Q: What does r²SCAN+rVV10 give for CaIr4Sn2Sb10 [P1]?
A: The density is 9.26 g/cm³, the energy above competing phases is -7 meV/atom and the cohesive energy is 4.43 eV/atom.

Q: What does r²SCAN give for WNbTi2C4 [P63/mmc]?
A: The density is 8.39 g/cm³, the energy above competing phases is 22 meV/atom, the cohesive energy is 7.48 eV/atom and the states at Fermi level is 0.26 per eV per atom.